Q: What does r²SCAN+rVV10 give for the reaction Si2H6(g) → SiH3* + SiH3* (dissociative adsorption) at two neighbouring top atoms (bare Si and bare Si) on otherwise H-covered 4H-SiC(0001) (0.98 nm² cell)?
A: The length of the shorter of the two new Si–Si bonds in the product is 2.40 Å and the d(Si–Si) in the product, longer of two new bonds is 2.40 Å.